DFT results

Formula & Symmetry & Case & Functional & Remark & Formation energy [eV] \\
\hline
SnSi₅Ge₆ & #6 & neutral O interstitial, 24-atom cell, from the pure elements & DFT-LDA & doubtful: it includes the strain energy of another functional's geometry & -2.83 \\
ordered Ta₀.₇₅Nb₀.₂₅S₂ & #25 & neutral N interstitial, 24-atom cell, from the pure elements & optB88-vdW & doubtful: it includes the strain energy of another functional's geometry & 1.12 \\